Simulation summary

| Crystal | Symmetry | Case | Functional | Remark | Result | lab value |
|---|---|---|---|---|---|---|
| orthorhombic Sc$_{3}$AsSe$_{2}$ | No. 71 | - | r2SCAN meta-GGA | - | magnetization M 0.0 μB per atom | - |
| monoclinic tungsten(VI) oxide | No. 14 | temperature: 900, bands: hse06, carriers: electrons, doping: 19 | r2SCAN's bands fitted to HSE06's (with spin-orbit coupling) | - | E$_{CBM}$ − E$_{VBM}$ of the bands used (HSE06+SOC) 2.97 eV | - |
| cubic KAcS$_{2}$ | No. 227 | - | r2SCAN+rVV10 | - | bulk modulus K 41 GPa | - |
| monoclinic Si$_{7}$Se$_{12}$S$_{2}$ | No. 5 | - | HSE06 hybrid DFT | - | formation energy -0.6 eV atom⁻¹ | - |
| YGaSi | P-6m2 | - | r2SCAN meta-GGA | - | magnetization M 0.0 μB per atom | - |
| orthorhombic copper antimony ditelluride | No. 36 | - | HSE06 hybrid DFT | - | theoretical band gap E$_{g}$ 0.6 eV | - |
| monoclinic SrTa$_{4}$O$_{8}$ | No. 8 | - | r2SCAN meta-GGA | - | formation energy -2.9 eV atom⁻¹ | - |
| trigonal NaLa$_{2}$BiSeS | No. 164 | - | r2SCAN with the gap of HSE06, with independent particles | - | imaginary refractive index k of the film at 248 nm 1.54; Re(ñ) of the film at 248 nm 2.77 | - |
| orthorhombic MnCoZn$_{2}$ | No. 71 | - | r2SCAN, quasi-harmonic to first order | - | average linear CTE at 300 K (r2SCAN) 14.1 10⁻⁶/K; linear thermal expansivity α averaged from 300 K to 1000 K using the r2SCAN meta-GGA 14.9 10⁻⁶/K; average Grüneisen parameter at 300 K (r2SCAN) 1.61; isochoric temperature derivative of pressure at 300 K from r2SCAN 4.89 MPa/K | - |
| OI-TiO2 | Pbca | - | HSE06+D3 | - | magnetization M 0.0 μB per atom | - |
| rhombohedral SnGe$_{2}$N$_{4}$ | No. 166 | - | r2SCAN meta-GGA | - | electronic part of the relative permittivity at the r²SCAN level 5.59 | - |
| Ba2HgO4 | I4/mmm | - | r2SCAN meta-GGA | - | average volume per atom 17 Å³ per atom | - |
| γ-GaSe | R3m | - | r2SCAN+rVV10 | - | density 5.04 g/cm3; ΔE vs. competing phases -90 meV atom⁻¹; energy of cohesion 3.54 eV atom⁻¹ | GaSe (hexagonal): density = 5.03 g/cm³ (300 K) |
| monoclinic ZnIn$_{2}$Ga$_{2}$As$_{4}$Te | No. 8 | (001) surface plane | r2SCAN+rVV10 | - | E$_{surf}$ 0.8 J m⁻² | - |
| tetragonal Ba$_{2}$NbVO$_{6}$ | No. 139 | - | r2SCAN+U | - | magnetization M 0.0 μB per atom | - |
| tetragonal strontium digermanide | No. 141 | spin-orbit: if heavy | r2SCAN meta-GGA | - | r2SCAN logarithmically averaged phonon energy ħω_log, with the spin-orbit coupling correction if any 9.2 meV; clean-limit λ$_{L}$ (r2SCAN, SOC-corrected where applicable) 79 nm; clean-limit coherence length (r2SCAN, with any SOC correction) 53 nm; r2SCAN Fermi-surface spread of the superconducting gap Δ$_{k}$, including any spin-orbit correction 34 %; r2SCAN λ⟨ω²⟩ with spin-orbit correction where applied 148 meV² | - |
| trigonal Cu$_{9}$Sc$_{5}$Se$_{12}$ | No. 157 | temperature: 300, bands: hse06, carriers: electrons, doping: 19 | strained cells' stresses (r2SCAN+rVV10) | - | AMSET input longitudinal modulus 119 GPa | - |
| SrFe2OS2 | Pmmn | - | HSE06 hybrid DFT | - | theoretical smallest direct gap 2.52 eV | - |
| CuAu-ordered GaAlN$_{2}$ | - | temperature: 300, grain: 20 | Boltzmann equation in r2SCAN | - | directionally averaged lattice thermal conductivity κ$_{L}$ at 300 K from the r2SCAN phonon BTE 145.20 W/m·K; worst-direction phonon thermal conductivity k$_{ph}$ at 300 K (Boltzmann transport, r2SCAN) 118.61 W/m·K; κ$_{L}$,max/κ$_{L}$,min at 300 K (r2SCAN, BTE) 1.34; mean fractional phonon linewidth at T = 300 K from r²SCAN Boltzmann transport calculations 0.33 %; relative coherence contribution to the lattice thermal conductivity at 300 K (BTE, r2SCAN) 0.04 %; mean phonon thermal conductivity κ$_{ph}$ at 300 K and 20 nm grain size calculated with the r2SCAN functional 18.2 W/m·K | - |
| rhombohedral Na$_{3}$LiFeH$_{6}$ | No. 167 | - | HSE06 hybrid DFT | - | theoretical band gap E$_{g}$ 3.7 eV | - |
| K2Cu3O2Cl | R-3m | - | r2SCAN+rVV10 | - | formation energy -1.1 eV atom⁻¹ | - |
| kesterite Ag2ZnGeS4 | - | - | r2SCAN meta-GGA | - | average volume per atom 21 Å³ per atom | - |
| rhombohedral Ga$_{4}$Hf$_{3}$Te$_{8}$ | No. 166 | - | HSE06 hybrid DFT | - | theoretical band gap E$_{g}$ 0.0 eV | - |
| cubic Ir$_{3}$Ga$_{4}$Ge$_{3}$ | No. 229 | - | r2SCAN meta-GGA | - | density 10.65 g/cm3; energy of cohesion 4.72 eV atom⁻¹; Fermi-level density of states 0.42 per eV per atom | - |
| tetragonal La$_{2}$Lu$_{6}$Ga | No. 139 | - | r2SCAN meta-GGA | - | density 8.82 g/cm3; ΔE vs. competing phases 83 meV atom⁻¹; energy of cohesion 4.16 eV atom⁻¹; Fermi-level density of states 0.81 per eV per atom | - |
| tetragonal KGaSe$_{2}$ | No. 119 | (110) surface plane | r2SCAN+rVV10 | may be polar | E$_{surf}$ 0.9 J m⁻² | - |
| BSeCl | P63mc | - | r2SCAN+rVV10 | - | magnetization M 0.0 μB per atom | - |
| Sn4S5 | I4/m | - | r2SCAN+rVV10 | - | formation energy -0.4 eV atom⁻¹ | - |
| CsCl-type cesium fluoride | No. 221 | - | HSE06 with spin-orbit coupling | - | direct–fundamental bandgap difference ΔE$_{g}$ in HSE06 with SOC 0.00 eV; HSE06 VBM valley splitting 0.000 meV; HSE06 Rashba fraction of the CBM spin texture 0.00 %; Rashba contribution to the spin texture at the valence band edge (HSE06) 0.00 % | - |
| monoclinic Bi$_{4}$MoTeO$_{12}$ | No. 4 | - | r2SCAN meta-GGA | - | bulk modulus K 64 GPa | - |
| trigonal SrMg$_{2}$N$_{2}$ | No. 164 | - | Meep, on r2SCAN with the gap of HSE06 | - | 193 nm extinction ratio as a wire-grid polarizer 40.4 dB; wire grid polarizer transmission (193 nm) 26 % | - |
| orthorhombic Hg$_{2}$ZnIn$_{6}$P$_{7}$S$_{2}$ | No. 44 | - | r2SCAN+rVV10 | - | magnetization M 0.0 μB per atom | - |